DFT results

compound, symmetry, case, method, result
triclinic USeCl, "P-1, triclinic", -, r2SCAN+rVV10, "sizes of spin moments (with spin-orbit coupling, U) 2.58 μB; net spin moment (with spin-orbit coupling) 2.89 μB per formula unit"
cubic CaF2, "Fm-3m, cubic", "interstitial nitrogen (N_i) diffusion, fluorite-type, 1- charge state, unpaired electrons: 2", hybrid DFT (HSE06), migration barrier (in all three dimensions) 0.59 eV
monoclinic Y2CuFeO6(10-1) slab, "P21/c, monoclinic", "2 O termination above O, from the bulk band edges", hybrid DFT (HSE06), electron affinity 4.63 eV
α-Li2O, -, "interstitial hydrogen atom (H_i), under the most favorable growth conditions for the defect", r2SCAN with HSE06 band edges, formation energy with Fermi level in mid gap 2.31 eV